## slab model of the monoclinic ZrO2 (001) surface (P21/c, free-standing, 6 cation layers), pristine surface, (2×1) cell
one-shot HSE06 on r2SCAN+rVV10 orbitals and geometries results
remark: not checked against measurements; the k-mesh can miss a band edge
electron affinity (from the bulk band edge, mean of both faces): 3.72 eV

## NiAl in Pm-3m, no. 221, random distribution of interstitial carbon, 11.8 defects/100 lattice sites, MLIP-chosen starting site, stationary atoms, direction-averaged
LDA + Kubo-Greenwood on PBEsol geometries results
remark: not checked against measurements; the interstitials may not be on their most stable site; another site could change it twofold or more; many interstitials left their starting site; many defects may have changed form on relaxing; a cell changed shape, which a film might not allow
residual resistivity: 147 μΩ cm
residual resistivity per defect concentration: 12 μΩ cm per % of sites

## amorphous In-Ga-Zn-O (In:Ga:Zn = 1:3:6), Zn atom (bonded to 4 O at 1.89 to 2.03 Å) (the higher in coupling of 2 such), undefected host, quenched structure no. 3
r2SCAN with semicore states results
remark: such values missed their lab check; a learned potential made the glass
quadrupole coupling C_Q of ⁶⁷Zn: -20.2 MHz

## surface-bound SiCl2F on silicon-terminated tetragonal WSi2(112)
rev-vdW-DF2 results
remark: some starts fell apart, so it may be short-lived
shortest bond from adsorbate Si to surface Si: 2.33 Å
F-Si bond length within the adsorbate: 1.60 Å
Si-Cl bond length within the adsorbate: 2.06 Å

## bare Rh(111), O atom (bonded to C, and to Rh of the surface) of intact adsorbed HCOOH, coverage 1.01 per nm²
r2SCAN on r2SCAN+rVV10 geometries results
remark: at best metastable, as a reacted form is lower
Bader charge of O (ground state): -1.16 e
Bader charge of O (with the core hole, counting its charge): -0.73 e
adsorbate's gain of Bader electrons with the core hole (which overstates the charge transfer): 0.62

## SrAu3Al2 in Pnma, no. 62, r²SCAN geometry, b < c < a setting
LAK results
mean Fermi velocity: 5.28 ×10⁵ m/s

## K adatom on free-standing graphene with a tetravacancy (one C and its three nearest neighbours removed)
RPBE on r2SCAN+rVV10 geometries results
remark: the same calculation in r2SCAN+rVV10 missed its lab check
binding energy (at its deepest site, against the free atom, positive if bound): 2.40 eV
energy relative to the free atom (at the transition state for passing through): 1.34 eV
energy relative to an adatom on the pristine sheet (at its deepest site): -1.51 eV
energy relative to an adatom on the pristine sheet (at the transition state for passing through): 2.22 eV

## C_O at the 180° domain wall on (010) in polar orthorhombic Hf0.5Zr0.5O2 (space group Pca2_1), with the tetragonal pattern reversed and the polar layers in register, which is locally Pbca, cations ordered in planes that alternate along c, charge -2, defect at (0.25, 0.75, 0.25) of the non-polar parent's cell, 3-fold O site, one defect per 53 Å² of wall
r2SCAN+rVV10 results
remark: not checked against measurements; uncorrected for its images' field, which can attract the wall
binding energy to the wall (positive if they attract): 0.005 eV
size of its energy difference between the two domains: 0.001 eV

## adsorbate-free Ru(0001), C atom (in C6H7; bonded to H and 2 C, and to Ru of the surface; one of 4 alike) of reacted Pt(MeCp)Me3 (split into C2H6Pt (on Ru), C6H7 (on Ru) and CH3 (on Ru)), adsorption density 0.99 nm⁻²
PBEsol ΔSCF on r2SCAN+rVV10 geometries results
remark: its lab check passed, but had no case like this; other products may be lower
core-level C 1s binding energy (from the Fermi level, calibrated to one measured line): 284.13 eV

## CHCOH* → CCOH* + H* on Cu(111)
rev-vdW-DF2 results
remark: this method missed its lab check
activation barrier from the adsorbed reactant: 1.77 eV
energy of the transition state relative to the gas-phase reactant: -0.19 eV

## monoclinic HfO2 in P21/c, C on O's site next to a vacancy of O, charge +1, spin 1/2, on the O site with 4 Hf at a mean 2.20 Å and the O site with 3 Hf at a mean 2.08 Å, about C1 symmetry, nucleus: O with 3 Hf at 2.01 to 2.17 Å, 3.03 Å from the atom with the most spin
r2SCAN on HSE06 geometries results
remark: this charge is never the stable one
quadrupole coupling eQVzz/h of ¹⁷O: 0.75 MHz
net spin on the atom (in its Voronoi cell): 0.023 electrons

## zinc-blende Ge0.5Si0.5, Ni_Si center, ordered host, defect in charge state 0
r2SCAN + T-matrix and Boltzmann transport results
remark: this method missed its lab check; rough, as its electronic state depends on the k-points; the real, disordered material conducts heat much less well
lattice thermal conductivity at 300 K (1e17 defects/cm³): 123 W/(m K)
lattice thermal conductivity at 300 K (1e18 defects/cm³): 105 W/(m K)
lattice thermal conductivity at 300 K (1e19 defects/cm³): 63.9 W/(m K)
lattice thermal conductivity at 300 K (1e20 defects/cm³): 21.8 W/(m K)

## amorphous Ga-Zn oxide (Ga:Zn = 1:2), Zn atom (bonded to 4 O; 2.15 Å from the defect) at an O vacancy (charge +2; the missing O was bonded to 2 Ga and 2 Zn; nearest metals Zn at 1.6 Å, Zn at 2.1 Å, Ga at 2.4 Å, Ga at 2.9 Å and Zn at 3.1 Å)
DFT-r2SCAN results
remark: not checked against measurements; a learned potential made the glass; includes a lasting rearrangement of the glass; without the cell's charged background, about 0.2 eV higher per unit of positive charge; with the core hole its sign may differ
initial-state Zn 1s binding-energy shift (relative to its element's mean in the defect-free film): 0.22 eV
initial-state Zn 1s binding-energy shift (relative to the same atom without the defect): -0.11 eV

## gas-phase reaction IrCp(CO)(PMe3) → IrCp(CO) + PMe3
PBE0-D3(BJ) results
Ir-P distance to the leaving ligand in the reactant: 2.219 Å
total Wiberg-Mayer bond order to the leaving ligand: 0.76
relaxed force constant of the bond that breaks: 272 N/m
Bader charge on the leaving ligand in the reactant: 0.36 e
electronic dissociation energy to unrelaxed fragments: 330 kJ/mol

## InGaZnO4 in P2/m, no. 10, V_O-Al_Ga pair, ordered-cation model, O site with local environment Ga×1, In×3, mean 2.15 Å, N↑ − N↓ equivalent to 0 μB at q = +2 and 1 μB at q = +1
DD-r2SCAN results
remark: one charge is never the lowest (negative U); the pair isn't bound at some charges; such values missed their lab check
vertical photoionization energy (electron release from charge +1): 1.68 eV
vertical emission energy if radiative (hole capture at charge +1): 2.40 eV

## amorphous In-Ga-Zn-O (In:Ga:Zn = 1:1:2), Zn atom (neighbours O at 1.89, 1.91 and 1.98 Å; H at 1.67 Å; nearest metal Zn at 3.06 Å; 1.67 Å from the defect) at interstitial H (charge -1; as H on metal; nearest metals Zn at 1.7 Å, In at 1.9 Å, Zn at 2.7 Å, Ga at 2.9 Å and Zn at 3.4 Å)
r2SCAN ΔSCF results
remark: not checked against measurements; a learned potential made the glass; usually not the lowest form at this charge; includes a lasting rearrangement of the glass; without the cell's charged background, about 0.2 eV higher per unit of positive charge
core-level Zn 2p binding-energy shift (relative to its element's mean in the defect-free film): -0.04 eV

## clean tungsten (110) surface, HfCl4 adsorbed on a full inhibitor layer of trimethoxy(phenyl)silane (bound by SiPh(OMe)3 → SiC9H13O3* + ½ H2; 1.3 per nm²), less one molecule per cell,, cell footprint 1.48 nm²
rev-vdW-DF2//r2SCAN+rVV10 results
remark: not checked against measurements
molecular adsorption energy (negative if bound): -2.76 eV

## diamond cubic Si in Fd-3m, no. 227, In_Si-In_Si pair, charge 0, atom: Si with 3 Si at 2.33 to 2.36 Å and 1 In at 2.49 Å, 2.5 Å from the defect
r2SCAN ΔSCF results
remark: such values missed their lab check; one k-point can split like atoms by about 0.3 eV; the frozen core may make Si's shifts 10 to 20% too large
core-level Si 2p binding-energy shift (relative to the perfect crystal): -0.37 eV
initial-state part of the Si 2p shift (relative to the perfect crystal): -0.27 eV
final-state (screening) part of the Si 2p shift (relative to the perfect crystal): -0.10 eV

## gaseous BH(OtBu), name: (tert-butoxo)hydridoboron
ωB97X-D3(BJ) results
Hirshfeld charge on the B atom: 0.08 e
Hirshfeld charge on the lone H on the central B: -0.06 e
Hirshfeld charge on the tert-butoxo ligand: -0.03 e
Hirshfeld spin population on the B atom: 0.74
Hirshfeld spin population on the lone H on the central B: 0.09
Hirshfeld spin population on the tert-butoxo ligand: 0.17

## fragmentation of adsorbed SiH3OH into SiH3 and OH adspecies on Si-terminated Mo5Si3(110)
rev-vdW-DF2 results
O-Si distance in the transition state (breaking bond): 2.54 Å
magnitude of the transition state's imaginary frequency (rigid slab): 169 cm-1
net Bader charge on the adsorbate in the transition state: -0.91 e
zero-point correction to the forward barrier: -0.05 eV

## bare W(110) versus amorphous Si3N4 with 4.3 NH2 and 4.3 NH per nm², initial uptake of tetrakis(dimethylamido)hafnium after the inhibitor bis(dimethylamino)dimethylsilane (100 Pa; a layer with a one-molecule gap in each cell wherever it stays), precursor at 10 Pa
transition-state theory on optB88-vdW//r2SCAN+rVV10 (no better than guessing on published processes) results
remark: r2SCAN+rVV10 missed its lab check on sticking probabilities; first steps on ideal surfaces, not a film's selectivity; one patch of a glass that a learned potential made; the slab has a lower form; this approach missed its lab check on selectivity; uptake on W(110) may be too high
log10 of the uptake rate on W(110) over that on Si3N4 (150 °C): 0.3
log10 of the uptake rate on W(110) over that on Si3N4 (250 °C): 1.9
log10 of the uptake rate on W(110) over that on Si3N4 (350 °C): 3.3

## Cl_O in amorphous In-Ga-Zn-O (In:Ga:Zn = 2:1:1), in place of an O atom that was bonded to two Zn (1.99, 2.02 Å) and two In (2.15, 2.17 Å)
DFT-r2SCAN results
remark: a learned potential made the glass; not checked against measurements; one site in one model
reaction energy of filling the O vacancy (negative if favourable) (from ½Cl2, charge 0 when empty and +1 when filled, Fermi level at the conduction band minimum): -2.51 eV
reaction energy of filling the O vacancy (negative if favourable) (from ½Cl2, charge +2 when empty and +1 when filled, Fermi level at the conduction band minimum): -2.62 eV

## hydroxylated α-Al2O3(0001), with 15.3 bridging OH per nm², Si atom (in C4H12NSi; bonded to 2 H and N, and to O of the surface) of the adsorbed product of the step O-H* + SiH2(NEt2)2 → O-SiH2(NEt2)* + HNEt2, coverage 0.73 per nm²
r2SCAN ΔSCF on r2SCAN+rVV10 geometries results
remark: its lab check passed, but had no case like this; the product may have lower forms
core-level Si 2p3/2 binding energy (from the vacuum level of the adsorbate-free surface, calibrated to one measured line): 105.53 eV

## polar o-phase (Pca21) HfO2 containing uncompensated O vacancies at a site concentration of 3.12%, clamping: polar-phase (111) plane at -2% biaxial strain, orientation: lowest in energy for this phase, cell: Hf32O62
HSE06 on r2SCAN+rVV10 geometries results
remark: not checked against measurements
energy relative to the polar Pca21 film: -0.4 meV per formula unit

## monocation [Cd(C2H2N3)(H2O)5]⁺ in water solution, octahedral, singlet, ligand bound by 1 ring N; ligand, in any protonation state: 1,2,4-triazole
ωB97M-V/SMD//B3LYP-D4 with no outer waters results
intrinsic atomic orbital charge on Cd: 1.57 e
intrinsic atomic orbital charge on the 1,2,4-triazole ligand: -0.77 e
mean intrinsic atomic orbital charge per water ligand: 0.04 e
intrinsic atomic orbital charge on the most positive H: 0.431 e

## breakdown of CHC(O)CCO already adsorbed on iridium (211) into CHC(C)O* and CO*
optB88-vdW//rev-vdW-DF2 results
remark: the same calculation in rev-vdW-DF2 missed its lab check
activation barrier from the adsorbed reactant: 0.46 eV

## HfO2 (polar orthorhombic, No. 29) doped with V on 3.12% of cation sites and N on 1.56% of anion sites, fully relaxed, single Hf31VO63N SQS
HSE06 on r2SCAN+rVV10 geometries results
remark: not checked against measurements
calculated band gap (counting any defect levels): 3.74 eV

## (Al_Hf, V_O) defect pair at the 180° domain wall parallel to (010) in the polar orthorhombic Pca2₁ phase of HfO2, no sign change of the tetragonal order parameter at the wall, polar sheets in register, charge +1 defect at (x, y, z) = (0, 0, 0) and (-0.25, -0.25, -0.25) of the nonpolar parent cell, 3-fold O site, one such defect every 53 Å² of wall
PBEsol on r2SCAN+rVV10 geometries results
remark: not checked against measurements; the defect partly reverses its neighbours; the wall slides freely from some places; uncorrected for its images' field, which can attract the wall
binding energy to the wall (positive if they attract): 0.883 eV

## HfZrO4 in Pc, vacancy of O, on the O site with 2 Hf + 1 Zr neighbours at a mean 2.11 Å, net spin 0 μB at charge +2 and 1 μB at charge +1
HISS results
remark: such values missed their lab check
vertical emission energy if radiative (electron capture at charge +2): 0.84 eV
vertical photoionization energy (electron release from charge +1): 3.38 eV

## unsupported w-ZnO(10-10) film (P6_3mc, 6 cation layers), 2×1 lateral supercell (A = 34 Å²), top and bottom surfaces each carrying 2 H2O
one-shot HSE06 on r2SCAN+rVV10 orbitals and geometries results
remark: not checked against measurements; sensitive to the arrangement of H; the k-mesh can miss a band edge
ionisation energy (mean of both faces): 6.88 eV
electron affinity (mean of both faces): 3.99 eV
calculated band gap (counting any surface states): 2.89 eV

## clean molybdenum (110) surface, full inhibitor layer of butyltrihydroxysilane (bound by Si(nBu)(OH)3 → SiC4H11O3* + ½ H2), 1.54 nm² supercell, coverage of 5.2 molecules/nm²
r2SCAN+rVV10 results
remark: this method missed its lab check on layers' densities and losses; its electronic state is in doubt; other bonds change too
reaction energy of putting back the most weakly held molecule: -0.95 eV

## formation of Al(CH3CH(CH2)CH3)3Br* and TiBr3* from Al(CH3CH(CH2)CH3)3* and TiBr4* on the Al termination of Al3Ti(110)
harmonic transition-state theory on RPBE//rev-vdW-DF2 results
remark: the program warned about an electronic state
log10 of the forward rate constant in s⁻¹ (200 °C, per site at unit coverages): 12.9
log10 of the forward rate constant in s⁻¹ (300 °C, per site at unit coverages): 13.0
log10 of the forward rate constant in s⁻¹ (400 °C, per site at unit coverages): 13.1
log10 of the backward rate constant in s⁻¹ (300 °C, per site at unit coverages): 9.7